First-principles data

Calculations on CdS/Zn0.875Cd0.125S0.5Te0.5 on InP(001) with HSE06 + spin-orbit coupling yield a ΔEc (Zn0.875Cd0.125S0.5Te0.5 relative to CdS) of 0.907 eV, a ΔEv (CdS relative to Zn0.875Cd0.125S0.5Te0.5) of -1.037 eV, a calculated bandgap of CdS of 2.092 eV and a calculated bandgap of Zn0.875Cd0.125S0.5Te0.5 of 1.962 eV. Calculations on a Nb contact to Ga2AsP (001) with r²SCAN yield an interfacial energy γ of -0.05 J/m². Calculations on P4/mmm MnAl(001) on Cm ScAl3N4(010) [wurtzite (11-20)] with r²SCAN+rVV10 yield a minimum atom–atom distance between film and substrate of 1.95 Å. With r²SCAN+rVV10 with HSE06 band edges, we obtain for the 1L-PtTe2/NiAl (110) interface (remark: this method failed a lab check: a barrier's change between two contacts, against spectra) an n-type Schottky barrier height of 0.855 eV and a p-type Schottky barrier height of -0.204 eV. With r²SCAN+rVV10 with HSE06 band edges, we obtain for P6/mmm TaB2(10-11) on F-43m ScNiSb(110) (remark: this method failed a lab check: a barrier's change between two metals on one substrate) an n-type Schottky barrier height of 0.17 eV and a p-type Schottky barrier height of 0.20 eV. With r²SCAN, we obtain for a LaPt2 contact to 6H-SiC (0001) an interfacial energy γ of 1.12 J/m². With r²SCAN+rVV10, we obtain for rock-salt LaBi (100) grown on α-CdP2 (100) (remark: this method failed a lab check: work of separation) a separation work of 0.74 J/m². Calculations on an Y contact to CdZnTe2 (110) with r²SCAN yield an interfacial energy γ of -1.81 J/m². Calculations on Sn(100) on LaInO3(100) (orthorhombic perovskite structure) with r²SCAN+rVV10 (remark: this method failed a lab check: a work of adhesion's change between two substrates) yield an ideal work of separation (W_sep) of 1.00 J/m², a Wad (capped at 2γ_metal) of 1.00 J/m² and a contact angle of 47 °. Calculations on a-Al2O3 with a crystalline Zr metal gate, interfacial oxygen 4.5 nm⁻² with r²SCAN (remark: a learned potential made the glass; this method failed its lab check) yield an effective work function of the metal on the dielectric of 3.550 eV. Calculations on rhombohedral ZnPtF6 (01-12) on top of rhombohedral KLuS2 (10-14) with r²SCAN+rVV10 with HSE06 band edges yield a ΔEv (ZnPtF6 relative to KLuS2) of -3.48 eV and a ΔEc (ZnPtF6 relative to KLuS2) of -2.49 eV. With r²SCAN+rVV10, we obtain for cubic ZrRh3 (110) grown on mullite-type Bi2Al4O9 (010) (remark: this method failed a lab check: work of separation) a separation work of 1.62 J/m². With r²SCAN+rVV10 with HSE06 band edges, we obtain for hexagonal MoSe2 (0001) on top of trigonal Mg4Ta2O9 (0001) a ΔEv (MoSe2 relative to Mg4Ta2O9) of 0.93 eV and a ΔEc (MoSe2 relative to Mg4Ta2O9) of -3.55 eV. With r²SCAN+rVV10 with HSE06 band edges, we obtain for a film of cubic TiW (110) [bcc (110)] on β-Ba2TiO4 (10-1) (remark: this method failed a lab check: a barrier's change between two metals on one substrate) an n-type Schottky barrier height of 1.30 eV and a p-type Schottky barrier height of 4.46 eV. Calculations on the Cd0.8125Zn0.1875Se/Ga0.875In0.125Sb heterojunction, (110) orientation, at the in-plane lattice constant of InAs with HSE06 + spin-orbit coupling yield a ΔEv (Cd0.8125Zn0.1875Se relative to Ga0.875In0.125Sb) of -1.560 eV, a calculated bandgap of Cd0.8125Zn0.1875Se of 1.433 eV and a calculated bandgap of Ga0.875In0.125Sb of 0.487 eV. Calculations on fcc Pt (111) grown on orthorhombic BaZnOS (010) with r²SCAN+rVV10 yield a minimum atom–atom distance between film and substrate of 2.29 Å and an interface dipole Δ of 1.50 eV.